First-principles data

Within r2SCAN+rVV10, CuHgIO6 (#12) is found to have a magnetic moment per atom of 0.00 μB/atom.
When Ag2S (P21/c) is measured, the cohesive energy is 3.03 eV per atom (heats of formation). When Ag2S (beta) is measured, the density is 7.32 g/cm³ (298 K). Ag2S (#19) was studied in r2SCAN+rVV10, where its crystal density equals 7.65 g/cm^3, its decomposition energy ΔEd (compound minus competing phases) equals -44 meV/atom and its E_coh equals 3.24 eV/atom.
ZnAc2O4 (Cmce) was studied in r2SCAN, where its calculated Eg equals 1.65 eV.
Within PBEsol, Si: silicon with 2 B and 1 Pt added, and 1 Si removed, in charge state −2, structure c9a906 is found to have an energy relative to the initial configuration of -1.35 eV.